Calculated properties

Compound  Symmetry  System  Functional  Remark  Surface energy σ [J m⁻²]
alpha-PbO2-type germanium oxide(100) surface  Pbcn  d$_{slab}$ = 8.8 Å  PBE+D3  doubtful: it includes the strain energy of another functional's geometry  1.67